{"formula": "CdLiPSe₄ (100)", "sg": "I4̄", "case": "6.2 Å film", "xc": "r2SCAN+D3(BJ)", "electron affinity [eV]": 3.8}
{"formula": "Y₄SbBi₃", "sg": "P2/c", "case": "neutral bismuth vacancy (V_{Bi}) (site 1 of 3), 32-atom cell, from the pure elements", "xc": "SCAN+rVV10", "remark": "doubtful: it includes the strain energy of another functional's geometry", "E_f [eV]": 3.2}
{"formula": "ordered W₀.₇₅Mo₀.₂₅S₁.₅Se₀.₅", "sg": "P6̄m2", "case": "neutral tungsten vacancy (V_{W}) (next to 6 S), 36-atom cell, from the pure elements", "xc": "r2SCAN", "remark": "doubtful: it includes the strain energy of another functional's geometry", "E_f [eV]": 5.8}
{"formula": "Al₄ZnNi₂Ti", "sg": "I4/mmm", "case": "titanium-site vanadium, 1 in 4", "xc": "r2SCAN", "lattice constant a [Å]": 3.904, "length of lattice vector c [Å]": 14.04, "average of the 12 shortest interatomic distances from the doping site [Å]": 2.753, "atomic volume change ΔΩ/Ω_0 [%]": -1.114}
{"formula": "AcZnPO", "sg": "P4/nmm", "case": "(100) surface, 10.2 Å film", "xc": "r2SCAN+D3(BJ)", "electron affinity [eV]": 2.6}
{"formula": "Sn₄AuCo (112̄0)", "sg": "R3̄m", "case": "13.4 Å film", "xc": "HSE06", "remark": "doubtful: it includes the strain energy of another functional's geometry", "surface energy σ [J/m²]": 0.6}
{"formula": "ordered Ta₀.₅Nb₀.₅C", "sg": "P4/nmm", "case": "niobium-site molybdenum (Mo_{Nb}), 1 in 8", "xc": "r2SCAN", "lattice constant a [Å]": 3.155, "length of lattice vector c [Å]": 8.938, "average of the 6 shortest interatomic distances from the doping site [Å]": 2.233, "atomic volume change ΔΩ/Ω_0 [%]": -0.498}
{"formula": "RhPtCu2", "sg": "R3m", "xc": "r2SCAN", "computed energy gap [eV]": 0.0}
{"formula": "MgO", "sg": "P63mc", "case": "(11-20) surface, 4.9 Å film", "experiment": "MgO (Fm-3m): electron affinity = 1 eV", "xc": "r2SCAN", "electron affinity [eV]": 2.3}
{"formula": "YBa₂S₃", "case": "(010) film, about 13 Å thick (on the ordered crystal's own axes), with Se for the outermost S", "xc": "HSE06", "DOS within ~0.2 eV of E_F [states/eV per atom]": 0.340}
{"formula": "KScSe2", "sg": "P-3m1", "case": "(11-20) surface, 13.7 Å film", "xc": "LDA", "electron affinity [eV]": 3.2}
{"formula": "1T-titanium(IV) selenide", "case": "titanium-site arsenic (As_{Ti}), 1 in 9", "xc": "rVV10", "substitution energy [eV]": 3.4}